First-principles data

crystal & case & theory & calculated band gap [eV] \\
\hline
(010)-oriented alpha-cesium fluorosulfite surface & t$_{film}$ = 12.6 Å & HSE06 & 5.86 \\
(100)-oriented alpha-potassium bifluoride surface & t$_{film}$ = 10.9 Å & PBE & 7.23 \\